Relaxed structures from a DFT study of these cases:
- an N vacancy with added 2 H near the interface of SiO2 on the polar faces of GaN
- an N vacancy near the interface of SiO2 on the polar faces of GaN

They can include metastable forms and reference structures, such as a clean host or a free molecule. Learned potentials proposed many of the starting structures, and made any amorphous part.

A periodic cell (Ga79H8N74O73Si33, charge +2, net moment 1 μB), relaxed in r2SCAN:
267
Lattice="11.4786 0 0 -0.4415 11.4701 0 0.483 -0.349 25.1699" pbc="T T T"
N 2.308 8.888 0.448
N 8.469 7.242 0.52
N 4.609 11.158 0.607
N 9.395 4.224 0.718
N 3.235 5.777 0.734
N 0.129 6.518 0.739
N 5.421 8.058 0.697
N 6.261 4.926 0.758
N 10.723 9.605 0.841
N 7.737 10.394 0.849
N 1.902 0.501 0.866
N 10.33 1.229 0.921
N 7.213 1.969 0.904
N 1.027 3.513 0.868
N 4.128 2.77 0.98
Ga 4.085 9.395 1.215
Ga 3.738 0.928 1.344
Ga 8.027 5.473 1.273
Ga 1.893 7.104 1.272
Ga 10.265 7.777 1.258
Ga 7.211 8.591 1.328
Ga 1.042 10.131 1.329
Ga 6.774 0.156 1.38
Ga 8.993 2.473 1.443
Ga 11.136 4.779 1.376
Ga 5.012 6.248 1.377
Ga 0.579 1.749 1.508
Ga 5.9 3.231 1.531
Ga 2.78 4.042 1.452
Ga 9.468 10.931 1.498
N 4.116 9.364 3.23
N 3.707 0.94 3.338
N 11.17 4.771 3.343
N 8.085 5.542 3.275
N 5.012 6.303 3.327
N 1.921 7.092 3.262
N 10.274 7.823 3.26
N 7.214 8.582 3.292
N 1.046 10.116 3.297
N 6.779 0.171 3.353
N 0.608 1.73 3.436
N 8.976 2.487 3.404
N 2.792 4.029 3.394
N 9.442 10.894 3.431
N 5.9 3.24 3.451
Ga 0.146 6.572 3.904
Ga 8.532 7.307 3.94
Ga 5.439 8.096 3.921
Ga 2.376 8.858 3.929
Ga 10.766 9.588 3.946
Ga 1.941 0.428 3.954
Ga 10.313 1.221 4.02
Ga 7.22 1.948 4.014
Ga 4.117 2.728 3.996
Ga 1.024 3.526 4.008
Ga 9.4 4.287 3.972
Ga 6.342 5.046 3.983
Ga 3.243 5.827 3.954
Ga 7.659 10.362 3.965
Ga 4.571 11.126 3.951
N 1.937 0.436 5.92
N 9.409 4.292 5.942
N 6.345 5.053 5.947
N 3.269 5.828 5.916
N 0.163 6.576 5.894
N 8.541 7.323 5.926
N 5.464 8.094 5.914
N 2.388 8.865 5.903
N 10.781 9.609 5.914
N 7.67 10.37 5.936
N 4.584 11.134 5.931
N 10.322 1.219 5.98
N 7.218 1.967 5.967
N 4.131 2.748 5.958
N 1.034 3.521 5.958
Ga 3.698 0.949 6.531
Ga 0.631 1.718 6.548
Ga 2.808 4.051 6.53
Ga 11.18 4.798 6.54
Ga 1.934 7.085 6.526
Ga 10.311 7.84 6.531
Ga 1.063 10.129 6.543
Ga 9.448 10.879 6.529
Ga 6.793 0.178 6.557
Ga 8.982 2.5 6.553
Ga 5.908 3.271 6.564
Ga 8.092 5.552 6.594
Ga 5.029 6.317 6.582
Ga 7.222 8.597 6.559
Ga 4.147 9.355 6.561
N 6.814 0.186 8.529
N 3.709 0.968 8.493
N 0.658 1.718 8.534
N 8.978 2.5 8.508
N 5.922 3.296 8.536
N 2.807 4.076 8.475
N 11.177 4.795 8.511
N 1.948 7.087 8.484
N 10.302 7.859 8.511
N 1.083 10.14 8.523
N 9.469 10.884 8.491
N 8.093 5.553 8.595
N 5.058 6.31 8.58
N 7.241 8.604 8.564
N 4.17 9.353 8.556
Ga 10.322 1.222 9.033
Ga 4.123 2.789 9.05
Ga 7.213 1.988 9.136
Ga 1.063 3.543 9.076
Ga 0.176 6.597 9.078
Ga 8.561 7.327 9.13
Ga 2.38 8.845 9.144
Ga 10.8 9.629 9.147
Ga 7.72 10.397 9.144
Ga 4.591 11.177 9.095
Ga 1.985 0.433 9.159
Ga 9.419 4.263 9.162
Ga 3.271 5.829 9.179
Ga 5.495 8.074 9.2
Ga 6.35 5.039 9.299
N 4.081 2.833 10.942
N 10.345 1.24 10.962
N 0.165 6.611 10.995
N 7.188 1.977 11.108
N 1.04 3.536 11.073
N 9.426 4.232 11.135
N 3.289 5.845 11.116
N 2.415 8.846 11.116
N 10.863 9.639 11.104
N 7.789 10.406 11.119
N 4.573 11.203 11.063
O 8.491 7.33 11.168
N 2.015 0.465 11.274
N 5.524 8.097 11.273
Ga 0.615 1.729 11.423
N 6.367 5.015 11.407
Ga 11.204 4.835 11.527
Ga 4.166 9.412 11.494
Ga 6.817 0.188 11.688
Ga 3.816 1.107 11.724
Ga 8.989 2.412 11.7
Ga 5.795 3.155 11.748
Ga 9.586 10.945 11.697
Ga 2.814 4.066 11.763
Ga 1.931 7.061 11.791
Ga 10.425 7.889 11.827
Ga 7.262 8.706 11.798
Ga 1.121 10.109 11.891
Ga 4.97 6.302 12.007
Ga 8.177 5.398 12.097
O 4.869 1.972 13.192
H 2.737 3.984 13.283
H 1.684 6.867 13.31
O 6.045 10.989 13.334
O 10.629 -0.101 13.377
O 8.847 1.884 13.435
O 11.124 5.342 13.417
O 1.335 9.649 13.626
H 0.399 5.912 13.694
O 4.81 6.37 13.832
O 7.462 8.933 13.781
Si 9.596 5.387 14.172
H 8.188 8.48 14.243
Si 9.675 0.808 14.318
Si 6.878 10.397 14.544
Si 4.845 2.37 14.792
O 6.003 3.538 14.841
O 3.124 8.059 14.887
Si 2.25 9.429 14.922
O 3.339 10.647 14.952
O 8.167 11.229 14.999
O 9.738 4.079 15.086
Si 3.883 6.65 15.135
O 9.561 6.726 15.106
O 3.38 2.888 15.252
O 2.742 5.471 15.297
O 10.553 1.593 15.43
O 0.801 3.596 15.634
O 5.297 1.134 15.725
O 5.839 10.127 15.734
O 7.388 5.662 15.844
Si 10.754 3.115 15.95
Si 2.369 4.002 15.893
Si 4.501 11.04 16.012
Si 6.719 4.175 16.158
O 1.393 9.435 16.27
Si 8.503 6.769 16.366
O 4.741 6.745 16.543
O 8.167 8.361 16.541
O 7.774 3.123 16.754
O 10.391 9.797 16.868
O 5.551 4.386 17.248
O 10.252 3.203 17.496
O 2.553 4.029 17.47
Si 0.4 9.537 17.516
Si 8.918 9.509 17.48
O 4.008 10.773 17.509
O 7.947 10.786 17.674
Si 5.211 5.862 17.848
O 9.086 6.281 17.778
Si 8.723 3.046 18.082
O 0.436 8.137 18.343
O 0.852 10.769 18.481
O 6.592 6.337 18.608
O 8.498 1.651 18.835
Si 2.664 4.781 18.889
O 4.01 5.705 18.903
Si 4.737 -0.223 19.042
Si 7.885 0.163 18.988
Si 8.111 5.85 19.032
O 9.235 9.02 18.988
O 6.295 0.181 19.092
O 8.28 4.238 19.095
O 1.389 5.746 19.107
O 3.898 1.134 19.3
Si 0.947 7.225 19.591
O 2.754 3.581 19.939
Si 1.089 -0.228 20.036
O 3.905 10.009 20.02
O 2.254 7.921 20.235
O 1.566 1.29 20.343
Si 3.022 2.043 20.327
Si 9.327 9.978 20.319
O 8.007 10.904 20.322
O 8.601 6.523 20.399
O 10.559 11.02 20.351
O 11.213 7.028 20.662
Si 2.771 9.287 20.94
O 1.503 10.291 21.016
Si 9.745 7.27 21.286
O 9.454 8.857 21.451
O 3.889 2.188 21.68
O 5.339 0.065 22.318
O 3.202 8.904 22.458
Si 4.819 1.502 22.801
O 9.621 6.707 22.815
O 5.727 8.991 23.407
O 6.044 2.266 23.549
O 4.924 4.498 23.517
O 1.086 7.683 23.547
O 9.784 2.249 23.639
O 11.075 4.609 23.555
O 2.334 5.077 23.576
O 1.137 1.224 23.747
O 8.368 4.43 23.654
O 6.971 6.59 23.666
O 7.803 -0.224 23.802
O 4.28 6.942 23.818
Si 2.274 8.721 23.795
O 8.345 8.657 23.83
Ga 5.614 10.736 23.761
O 9.931 10.677 23.825
Ga 0.766 5.922 23.943
Si 8.527 7.068 23.948
O 1.662 10.235 23.878
O 3.719 1.058 23.977
Ga 6.608 4.026 23.967
Ga 10.872 0.919 24.111
Si 9.801 3.791 24.059
Si 3.785 5.414 24.103
Si 5.738 7.593 24.093
Si 8.463 10.194 24.242
Si 2.325 0.31 24.275
H 7.675 1.591 25.046
H 1.521 3.115 25.013
H 11.152 9.375 24.993
H 4.686 2.451 25.133

A periodic cell (Ga79H8N74O73Si33, charge +1), relaxed in r2SCAN:
267
Lattice="11.4786 0 0 -0.4415 11.4701 0 0.483 -0.349 25.1699" pbc="T T T"
N 2.307 8.886 0.445
N 8.467 7.241 0.519
N 4.607 11.157 0.605
N 9.394 4.223 0.712
N 3.233 5.774 0.731
N 0.127 6.517 0.735
N 5.421 8.056 0.696
N 6.26 4.924 0.754
N 10.722 9.604 0.836
N 7.735 10.395 0.845
N 1.9 0.5 0.862
N 10.329 1.228 0.916
N 7.212 1.967 0.9
N 1.026 3.512 0.864
N 4.126 2.769 0.977
Ga 4.083 9.393 1.22
Ga 3.735 0.927 1.349
Ga 8.027 5.472 1.277
Ga 1.891 7.101 1.275
Ga 10.265 7.776 1.262
Ga 7.21 8.59 1.332
Ga 1.041 10.129 1.331
Ga 6.772 0.156 1.385
Ga 8.991 2.472 1.444
Ga 11.134 4.778 1.377
Ga 5.011 6.246 1.379
Ga 0.578 1.748 1.509
Ga 5.898 3.229 1.532
Ga 2.778 4.04 1.454
Ga 9.467 10.929 1.499
N 4.114 9.362 3.226
N 3.705 0.939 3.336
N 11.168 4.769 3.338
N 8.083 5.54 3.271
N 5.01 6.301 3.324
N 1.919 7.09 3.258
N 10.271 7.821 3.255
N 7.212 8.58 3.288
N 1.044 10.114 3.293
N 6.777 0.169 3.351
N 0.606 1.729 3.432
N 8.975 2.485 3.399
N 5.898 3.238 3.447
N 2.79 4.027 3.391
N 9.44 10.892 3.425
Ga 0.143 6.57 3.911
Ga 8.53 7.305 3.945
Ga 5.437 8.094 3.927
Ga 2.373 8.856 3.933
Ga 1.938 0.426 3.959
Ga 10.311 1.218 4.025
Ga 7.218 1.947 4.019
Ga 4.115 2.727 4.003
Ga 1.021 3.525 4.013
Ga 9.399 4.285 3.976
Ga 6.34 5.044 3.988
Ga 3.24 5.825 3.96
Ga 10.763 9.585 3.951
Ga 7.658 10.361 3.97
Ga 4.569 11.124 3.957
N 1.934 0.435 5.916
N 9.409 4.289 5.936
N 6.341 5.051 5.942
N 3.266 5.826 5.915
N 0.159 6.575 5.888
N 8.538 7.319 5.919
N 5.461 8.091 5.909
N 2.386 8.863 5.898
N 10.779 9.605 5.909
N 7.668 10.368 5.931
N 4.582 11.133 5.928
N 10.32 1.216 5.976
N 7.216 1.966 5.965
N 4.129 2.746 5.957
N 1.03 3.521 5.956
Ga 3.694 0.946 6.538
Ga 2.804 4.049 6.538
Ga 1.927 7.083 6.536
Ga 10.307 7.837 6.547
Ga 1.06 10.126 6.549
Ga 9.448 10.874 6.539
Ga 6.793 0.175 6.564
Ga 0.628 1.718 6.556
Ga 8.982 2.499 6.56
Ga 5.906 3.27 6.572
Ga 11.178 4.801 6.553
Ga 8.09 5.547 6.599
Ga 5.027 6.316 6.591
Ga 7.221 8.594 6.567
Ga 4.145 9.352 6.568
N 6.813 0.183 8.528
N 3.706 0.965 8.493
N 0.655 1.718 8.531
N 8.976 2.497 8.505
N 5.918 3.292 8.536
N 2.802 4.074 8.476
N 11.176 4.799 8.511
N 1.941 7.087 8.482
N 10.291 7.854 8.507
N 1.083 10.138 8.512
N 9.469 10.879 8.488
N 8.089 5.539 8.577
N 5.055 6.309 8.58
N 7.236 8.601 8.552
N 4.17 9.353 8.551
Ga 10.319 1.215 9.041
Ga 7.213 1.986 9.143
Ga 4.119 2.788 9.056
Ga 1.055 3.545 9.089
Ga 0.164 6.609 9.125
Ga 2.376 8.844 9.144
Ga 7.723 10.389 9.148
Ga 4.59 11.175 9.101
Ga 1.979 0.428 9.167
Ga 9.419 4.263 9.169
Ga 3.263 5.831 9.184
Ga 8.552 7.313 9.15
Ga 5.495 8.074 9.21
Ga 10.801 9.615 9.178
Ga 6.352 5.038 9.311
N 4.081 2.833 10.943
N 10.334 1.246 10.963
N 0.162 6.631 11.018
N 7.186 1.973 11.109
N 1.034 3.532 11.076
N 9.428 4.236 11.135
N 3.286 5.844 11.116
O 8.325 7.235 11.085
N 2.414 8.849 11.107
N 10.883 9.656 11.094
N 7.792 10.396 11.119
N 4.577 11.204 11.068
N 2.021 0.475 11.268
N 5.508 8.105 11.274
Ga 0.606 1.726 11.433
N 6.358 5.005 11.408
Ga 11.207 4.863 11.53
Ga 4.157 9.413 11.496
Ga 6.827 0.178 11.691
Ga 3.817 1.109 11.722
Ga 8.986 2.423 11.708
Ga 5.796 3.158 11.746
Ga 9.606 10.931 11.69
Ga 2.806 4.067 11.76
Ga 1.908 7.062 11.778
Ga 7.279 8.674 11.781
Ga 1.114 10.111 11.868
Ga 4.968 6.303 11.999
Ga 8.191 5.452 12.071
Ga 10.412 7.946 12.146
O 4.862 1.974 13.198
H 2.743 3.983 13.282
H 1.705 6.881 13.311
O 10.667 -0.064 13.362
O 8.826 1.859 13.434
O 11.181 5.281 13.447
O 6.053 11.012 13.351
O 1.374 9.681 13.612
H 0.412 5.931 13.657
O 4.801 6.369 13.83
O 7.453 8.91 13.774
Si 9.625 5.408 14.148
H 8.314 8.568 14.087
Si 9.684 0.802 14.309
Si 6.898 10.379 14.531
Si 4.843 2.373 14.794
O 5.994 3.549 14.845
O 3.125 8.065 14.903
Si 2.265 9.442 14.914
O 9.719 4.065 15.045
O 3.363 10.651 14.959
O 8.207 11.186 14.983
Si 3.881 6.651 15.132
O 9.617 6.679 15.175
O 3.377 2.886 15.263
O 2.74 5.473 15.31
O 10.537 1.593 15.439
O 0.792 3.591 15.634
O 5.304 1.145 15.737
O 5.865 10.134 15.737
Si 10.734 3.127 15.927
Si 2.358 4 15.889
O 7.381 5.674 15.867
Si 4.528 11.045 16.01
Si 6.713 4.186 16.157
O 1.402 9.46 16.264
Si 8.519 6.761 16.377
O 4.739 6.749 16.544
O 8.181 8.354 16.559
O 7.76 3.126 16.759
O 10.399 9.809 16.872
O 5.545 4.388 17.253
O 10.24 3.228 17.481
O 2.533 4.025 17.472
Si 0.409 9.544 17.507
Si 8.925 9.508 17.479
O 4.035 10.771 17.509
O 7.952 10.785 17.678
Si 5.205 5.865 17.846
O 9.074 6.282 17.807
Si 8.719 3.056 18.076
O 0.447 8.139 18.332
O 0.86 10.767 18.487
O 6.574 6.335 18.632
O 8.509 1.656 18.83
Si 2.657 4.782 18.883
O 3.997 5.711 18.896
Si 4.751 -0.225 19.041
Si 7.896 0.169 18.986
Si 8.095 5.847 19.046
O 9.249 9.028 18.991
O 6.306 0.188 19.107
O 8.267 4.234 19.106
O 1.383 5.745 19.119
O 3.903 1.128 19.3
Si 0.943 7.23 19.586
O 2.762 3.584 19.938
Si 1.099 -0.225 20.038
O 3.916 10.005 20.019
O 2.246 7.928 20.237
O 1.571 1.296 20.338
Si 3.029 2.044 20.321
Si 9.336 9.983 20.32
O 8.021 10.916 20.324
O 8.585 6.52 20.417
O 10.573 11.02 20.365
O 11.203 7.038 20.653
Si 2.778 9.289 20.939
O 1.521 10.306 21.022
Si 9.737 7.274 21.286
O 9.448 8.86 21.454
O 3.896 2.188 21.675
O 5.336 0.06 22.323
O 3.206 8.9 22.457
Si 4.819 1.5 22.8
O 9.625 6.712 22.818
O 5.726 8.989 23.406
O 6.046 2.265 23.544
O 4.922 4.494 23.516
O 11.073 4.61 23.548
O 1.089 7.683 23.542
O 9.789 2.25 23.63
O 8.367 4.425 23.645
O 2.333 5.078 23.572
O 1.135 1.219 23.739
O 6.973 6.589 23.665
O 7.801 -0.226 23.795
O 4.282 6.938 23.815
Si 2.277 8.72 23.795
O 8.342 8.658 23.828
Ga 5.611 10.733 23.768
O 9.927 10.678 23.819
Ga 0.765 5.922 23.944
O 1.667 10.234 23.873
O 3.714 1.064 23.972
Ga 6.607 4.025 23.969
Si 8.527 7.07 23.951
Ga 10.871 0.918 24.11
Si 9.801 3.79 24.056
Si 3.784 5.411 24.103
Si 5.739 7.591 24.094
Si 8.461 10.194 24.241
Si 2.325 0.31 24.273
H 7.673 1.589 25.043
H 1.521 3.114 25.009
H 11.151 9.372 24.988
H 4.682 2.449 25.13

A periodic cell (Ga79H8N74O73Si33, charge +2, net moment 1 μB), relaxed in r2SCAN:
267
Lattice="11.4786 0 0 -0.4415 11.4701 0 0.483 -0.349 25.1699" pbc="T T T"
N 8.431 7.245 0.519
N 2.267 8.891 0.456
N 4.567 11.151 0.609
N 9.349 4.224 0.72
N 3.192 5.777 0.731
N 0.087 6.52 0.733
N 5.383 8.052 0.7
N 6.218 4.924 0.764
N 10.68 9.604 0.844
N 7.695 10.386 0.841
N 1.853 0.498 0.872
N 10.285 1.229 0.924
N 7.167 1.966 0.91
N 0.979 3.512 0.867
N 4.078 2.769 0.984
Ga 4.043 9.39 1.22
Ga 3.69 0.925 1.344
Ga 7.983 5.476 1.274
Ga 1.849 7.103 1.272
Ga 10.223 7.776 1.259
Ga 7.17 8.587 1.33
Ga 0.995 10.13 1.339
Ga 6.732 0.15 1.378
Ga 8.946 2.472 1.445
Ga 11.09 4.78 1.374
Ga 4.966 6.245 1.381
Ga 0.533 1.748 1.512
Ga 5.851 3.227 1.535
Ga 2.73 4.043 1.45
Ga 9.423 10.929 1.499
N 4.057 9.362 3.232
N 3.648 0.937 3.341
N 11.114 4.77 3.34
N 8.028 5.542 3.277
N 4.951 6.301 3.332
N 1.864 7.091 3.262
N 10.218 7.821 3.261
N 7.159 8.58 3.293
N 0.99 10.114 3.306
N 6.722 0.166 3.351
N 0.553 1.729 3.439
N 8.921 2.484 3.405
N 2.733 4.028 3.391
N 9.386 10.892 3.432
N 5.839 3.236 3.456
Ga 0.089 6.57 3.906
Ga 8.477 7.306 3.942
Ga 5.379 8.096 3.918
Ga 2.316 8.855 3.937
Ga 1.882 0.427 3.964
Ga 10.259 1.219 4.025
Ga 7.162 1.944 4.011
Ga 4.051 2.727 3.999
Ga 0.966 3.524 4.01
Ga 9.345 4.285 3.97
Ga 6.282 5.043 3.983
Ga 3.178 5.822 3.959
Ga 10.708 9.585 3.952
Ga 7.604 10.362 3.966
Ga 4.513 11.125 3.953
N 1.864 0.436 5.93
N 9.344 4.29 5.939
N 6.27 5.05 5.949
N 3.186 5.822 5.92
N 0.094 6.573 5.891
N 8.476 7.322 5.931
N 5.391 8.097 5.909
N 2.316 8.861 5.913
N 10.714 9.604 5.92
N 7.604 10.371 5.936
N 4.514 11.134 5.934
N 10.26 1.215 5.985
N 7.149 1.962 5.961
N 4.048 2.745 5.962
N 0.963 3.519 5.956
Ga 3.624 0.945 6.54
Ga 8.914 2.496 6.544
Ga 5.828 3.257 6.549
Ga 11.118 4.797 6.543
Ga 1.854 7.081 6.544
Ga 10.252 7.834 6.538
Ga 7.149 8.599 6.547
Ga 9.384 10.876 6.534
Ga 6.723 0.176 6.559
Ga 0.565 1.726 6.568
Ga 2.725 4.047 6.553
Ga 8.023 5.545 6.582
Ga 4.944 6.321 6.565
Ga 4.073 9.356 6.566
Ga 0.993 10.129 6.554
N 6.737 0.183 8.534
N 3.625 0.956 8.504
N 8.903 2.497 8.492
N 5.823 3.266 8.516
N 2.704 4.072 8.505
N 11.107 4.797 8.502
N 1.848 7.083 8.503
N 10.236 7.848 8.524
N 1.003 10.143 8.535
N 9.4 10.877 8.498
N 0.584 1.735 8.557
N 8.007 5.543 8.592
N 4.947 6.322 8.553
N 7.156 8.608 8.551
N 4.085 9.355 8.562
Ga 10.248 1.223 9.033
Ga 7.145 1.988 9.13
Ga 4.021 2.778 9.058
Ga 9.372 4.253 9.143
Ga 0.088 6.569 9.141
Ga 8.481 7.334 9.075
Ga 7.648 10.397 9.139
Ga 4.513 11.175 9.105
Ga 1.897 0.437 9.181
Ga 0.956 3.562 9.163
Ga 6.217 5.024 9.204
Ga 3.17 5.829 9.195
Ga 5.411 8.076 9.187
Ga 2.291 8.839 9.156
Ga 10.729 9.619 9.162
N 10.254 1.25 10.951
N 3.969 2.819 10.953
N 7.123 1.982 11.104
N 9.34 4.242 11.092
N 3.179 5.84 11.134
N 0.072 6.582 11.057
O 8.372 7.308 11.126
N 2.325 8.838 11.12
N 10.795 9.628 11.129
N 7.722 10.402 11.116
N 4.502 11.196 11.087
N 0.889 3.573 11.176
N 1.927 0.471 11.293
N 6.179 5.001 11.258
N 5.441 8.099 11.261
Ga 0.515 1.739 11.482
Ga 4.07 9.402 11.493
Ga 7.978 5.432 11.624
Ga 6.749 0.193 11.688
Ga 3.735 1.099 11.728
Ga 8.917 2.436 11.71
Ga 5.701 3.142 11.708
Ga 9.523 10.956 11.682
Ga 2.699 4.062 11.799
Ga 7.175 8.711 11.791
Ga 11.057 4.888 11.882
Ga 1.833 7.054 11.853
Ga 10.382 7.88 11.865
Ga 1.06 10.115 11.923
Ga 4.866 6.305 11.967
O 4.925 2.006 13.182
O 10.685 -0.04 13.318
H 2.715 3.948 13.32
H 1.618 6.893 13.364
O 6.064 11.032 13.359
O 8.905 1.942 13.464
O 8.397 5.411 13.462
O 1.422 9.698 13.651
O 4.928 6.321 13.803
O 7.456 8.944 13.764
Si 10.03 5.353 14.095
H 7.744 5.576 14.191
H 8.176 8.483 14.226
Si 9.74 0.838 14.304
Si 6.925 10.422 14.537
Si 5 2.38 14.784
O 6.182 3.531 14.836
O 3.287 8.079 14.809
Si 2.361 9.42 14.918
O 3.417 10.665 14.993
O 8.245 11.226 14.956
O 10.078 4.077 15.061
O 9.886 6.641 15.125
Si 4.007 6.652 15.108
O 3.574 2.929 15.287
O 2.862 5.491 15.301
O 10.658 1.553 15.433
O 5.434 1.133 15.712
O 1.019 3.48 15.666
O 7.578 5.66 15.833
O 5.926 10.132 15.756
Si 2.54 4.016 15.908
Si 10.962 3.054 15.968
Si 4.594 11.055 16.034
Si 6.891 4.157 16.161
Si 8.783 6.722 16.335
O 1.537 9.323 16.287
O 4.893 6.741 16.503
O 8.394 8.309 16.476
O 7.974 3.124 16.723
O 10.545 9.81 16.879
O 5.726 4.392 17.242
O 10.434 3.16 17.506
O 2.714 4.085 17.483
Si 0.546 9.515 17.525
Si 9.066 9.48 17.452
O 4.103 10.808 17.535
O 8.068 10.74 17.641
Si 5.374 5.878 17.82
O 9.279 6.238 17.777
Si 8.897 3.02 18.072
O 0.531 8.146 18.403
O 1.028 10.766 18.45
O 6.765 6.341 18.568
O 8.637 1.616 18.796
Si 2.829 4.829 18.9
O 4.182 5.746 18.89
Si 8.014 0.13 18.954
Si 8.269 5.83 19.012
O 9.34 8.975 18.963
Si 4.86 -0.215 19.071
O 6.426 0.165 19.079
O 8.432 4.213 19.076
O 1.552 5.782 19.145
O 4.042 1.149 19.356
Si 1.059 7.237 19.646
O 2.919 3.62 19.937
Si 1.209 -0.196 19.985
O 4.029 10.012 20.047
O 1.638 1.346 20.243
Si 3.108 2.07 20.32
O 2.338 7.971 20.298
Si 9.454 9.948 20.283
O 8.136 10.877 20.292
O 10.683 10.994 20.273
O 8.726 6.501 20.389
O 11.325 6.988 20.71
Si 2.869 9.343 20.979
O 1.636 10.392 21.016
Si 9.844 7.253 21.304
O 9.585 8.847 21.435
O 3.871 2.197 21.732
O 5.332 0.07 22.326
O 3.228 8.969 22.519
Si 4.799 1.491 22.834
O 9.64 6.707 22.833
O 5.736 8.985 23.41
O 4.899 4.5 23.515
O 1.09 7.672 23.526
O 9.745 2.249 23.639
O 6.011 2.26 23.597
O 8.337 4.433 23.65
O 11.051 4.594 23.563
O 2.307 5.071 23.57
O 1.105 1.232 23.75
O 6.958 6.594 23.665
O 7.772 -0.221 23.805
O 4.258 6.941 23.814
Si 2.247 8.733 23.81
O 8.348 8.662 23.797
Ga 5.585 10.724 23.772
O 9.902 10.687 23.825
Ga 0.74 5.918 23.939
Si 8.515 7.075 23.94
O 1.586 10.227 23.89
O 3.692 1.016 23.992
Ga 6.578 4.028 23.978
Ga 10.838 0.926 24.115
Si 9.766 3.79 24.062
Si 3.755 5.413 24.099
Si 5.717 7.586 24.095
Si 8.435 10.195 24.234
Si 2.28 0.301 24.28
H 1.472 3.11 25.013
H 11.112 9.378 24.997
H 7.623 1.591 25.052
H 4.645 2.453 25.138
